DFT results

molybdenum interstitial in hydrogenated silicon nitride glass (SiN:H), 20 at.% hydrogen, in charge state 0, mean value across supercells by HSE06 on r²SCAN geometries (remark: not checked against measurements; the glass is a bond-switching model; a lower path may be missing; the glass settles at the lowest site, which raises the barrier; may be too low, as a lower state was found) -> migration barrier over 10 Å from the lowest-energy site 3.29 eV
cubic RuTi intermetallic (Pm-3m), vacancy-mediated migration of Cr, Ru-substitutional, in a pair with V_Ru, rich limits at Δμ_i = 0 or zero vacancy formation energy, whichever is reached first, without other compounds by RPBE on r²SCAN geometries (remark: the same calculation in r2SCAN missed its lab check; an upper bound; diffusion in real samples may be far faster) -> activation energy of diffusion with equilibrium vacancies, Ru-rich 6.48 eV, activation energy of diffusion with equilibrium vacancies, Ti-rich 5.00 eV
P_1 on monolayer MoTe2 by DFT (PBEsol) (remark: not checked against measurements) -> adatom binding energy relative to the free atom (negative = bound) -0.952 eV
pristine Rh(111), band of the Rh-O stretch of O bonded to Mo and Rh (2 modes per cell) at the reacting site after the step MoO2Cl2 → MoO2Cl* + Cl*, in-plane cell area of 1.0 nm² by r²SCAN+rVV10 (remark: the product may have lower forms) -> mean internuclear distance r of the bonds taking part in the stretch 2.104 Å, bond-parallel Cartesian force constant k_∥ between the two bonded atoms 5.0 eV/Å²
a-InGaO (In:Ga = 2:1), O atom (bonded to 2 In and 2 Ga; 3.77 Å from the defect) at an O vacancy (charge 0; the missing O was bonded to 1 In and 2 Ga; nearest metals In at 1.5 Å, Ga at 1.9 Å, In at 3.2 Å, Ga at 3.2 Å and Ga at 3.4 Å) by LAK on r²SCAN geometries (remark: such values missed their lab check; a learned potential made the glass; includes a lasting rearrangement of the glass) -> ¹⁷O quadrupolar coupling constant C_Q -0.87 MHz
monoclinic HfO2, Zr replacing Hf neighboring Si replacing Hf (Zr_Hf–Si_Hf), charge -1, spin 1/2, about C1 symmetry, nucleus: Zr with 7 O at 2.09 to 2.22 Å, part of the defect, 3.33 Å from the atom with the most spin by r²SCAN on HSE06 geometries (remark: the isotropic part is numerically unsure by about 3 MHz; the isotropic part lacks core polarization; in a test radical the isotropic part was over 25% off the all-electron value) -> isotropic ⁹¹Zr HFCC 2.98 MHz
Si0.25Ge0.75(001)-(2×1) with all other surface sites capped by H, band of the wag of H bonded to B and Si (mixed with the motion of the slab's own bonds; twist of BH2 bonded to two Si; one mode per cell) at the reacting site after the step B2H6(g) → BH3* + BH3(g) (at the two atoms of one dimer (bare Si and bare Si)), in-plane cell area of 2.5 nm² by r²SCAN+rVV10 (remark: the product may have lower forms) -> harmonic frequency 460 cm^-1, harmonic wavenumber ν̃ of the deuterated analogue (D instead of H) 397 cm^-1
α-cristobalite SiO2(101) with 4.9 single silanols per nm², reaction O-InMe2* + H → O-InMe* + CH4 (ligand's removal by a hydrogen atom; following O-H* + InMe3 → O-InMe2* + CH4; the grafted In is bonded to one O and one OH of the surface), 1.63 nm² cell by r²SCAN+rVV10 -> shift in the cell's dipole toward the vacuum after the step and purge of any gaseous product, referenced to the pre-step surface -0.05 e Å
4H-SiC:Tl (P63mc, [Tl] = 3.0×10²¹ cm⁻³, 6.25% of Si sites), periodically repeated neutral dopants, h site coordinated by 4 C, r2SCAN lattice constants of the pristine host, site symmetry 3m, no SOC by r2SCAN meta-GGA (remark: not checked against measurements; another form is close in energy, and other methods may prefer it; its carriers are neither clearly free nor bound; the valence band edge is ill-defined) -> computed average majority-spin in-gap impurity band energy relative to the VBM 0.26 eV, computed onset of the in-gap majority-spin impurity band (VBM set to zero) -0.35 eV, computed highest energy of the dopant-induced gap band in the majority spin channel with respect to the VBM 0.61 eV, degree of filling of the spin-majority impurity band in the forbidden gap 75 %, percentage thallium character of the dopant-induced in-gap band in the majority spin channel 20 %, combined contribution of the sites adjacent to the Tl dopant to the spin-majority defect band in the gap 53 %
diamond-cubic Ge (Fd-3m), interstitial H atom neighboring the vacancy (H_i–V_Ge), at the measured lattice, charge 0, spin 1/2, about Cs symmetry, nucleus: Ge with 3 Ge at 2.46 to 2.48 Å and 1 H at 2.75 Å, with the most spin by HSE06 hybrid DFT (remark: probably depends on the cell's size; sensitive to the k-mesh) -> spin-up minus spin-down electron count in the atom's Voronoi cell 0.317 electrons, s-orbital spin population in the atom's PAW sphere 0.048 electrons, spin-up minus spin-down p occupation in the atom's PAW sphere 0.150 electrons, integrated d spin density inside the atomic PAW sphere -0.001 electrons
Ruddlesden-Popper Ba4Zr3O10, (001) film at 0% biaxial strain, space group Cmce, the ideal Ruddlesden-Popper cell's axes a ≤ b by DFT-LDA (remark: the same calculation in PBEsol on the r2SCAN+rVV10 structure missed its lab check; its symmetry isn't settled) -> high-frequency dielectric constant along a 4.74, ε^∞_bb 4.74, clamped-ion dielectric constant in the c direction 4.77
β-Si3N4, Pb replacing Si (Pb_Si), charge -1, spin 1/2, about Cs symmetry, nucleus: N with 2 Si at 1.66 Å and 1 Pb at 2.13 Å, 2.13 Å from the atom with the most spin by HSE06 hybrid DFT (remark: this charge is never the stable one) -> ¹⁴N isotropic hyperfine coupling constant 36.4 MHz, dipolar hyperfine coupling T of ¹⁴N (A∥ = A_iso + 2T) 5.10 MHz, e²Qq/h (¹⁴N) -2.08 MHz, asymmetry parameter of the electric-field-gradient (EFG) tensor 0.10, spin-up minus spin-down electron count in the atom's Voronoi cell 0.096 electrons, s-orbital spin population in the atom's PAW sphere 0.013 electrons